Calculations on Na7AgTe4 (P-43m) with r2SCAN+rVV10 yield a bulk modulus B of 25 GPa.